Calculated properties

When lithium zirconium oxide (Li<sub>4</sub>Zr<sub>3</sub>O<sub>8</sub>) (space group P2/c) is calculated with r2SCAN meta-GGA, the formation energy is -3.06 eV/atom. We ran r2SCAN meta-GGA on intermetallic Ca<sub>5</sub>Pt<sub>2</sub> (space group C2/c) and found that its shear modulus is 18 GPa and its Young's modulus is 48 GPa. When the (210) face of vanadium iridium silicide (V<sub>6</sub>IrSi) (space group Pm-3) is calculated with r2SCAN meta-GGA, the work function is 4.19 eV. We ran r2SCAN meta-GGA on indium titanium nitride (In<sub>2</sub>Ti<sub>5</sub>N<sub>3</sub>) (space group R-3m) and found that its volume is 13.3 Å³/atom. When the Ba<sub>4</sub>Si<sub>2</sub>O(010) surface (space group P2<sub>1</sub>/m) is calculated with r2SCAN meta-GGA, the adsorption energy of whole N2 in r2SCAN is -1.02 eV. We ran r2SCANh on Ga<sub>18</sub>O<sub>19</sub>(AsO<sub>4</sub>)<sub>5</sub>(NO<sub>3</sub>) (space group P1) and found that its magnetic moment is 0.00 μB/atom. We ran r2SCAN meta-GGA on the (112) face of zirconium copper germanide (Zr<sub>2</sub>CuGe<sub>2</sub>) (space group C2/m) and found that its work function is 4.35 eV. When ErCu3Ni4O12 (space group Im-3, #204) is calculated with r2SCAN meta-GGA, the density is 7.16 g/cm³, the energy above competing phases is -9 meV/atom and the states at Fermi level is 0.17 per eV per atom.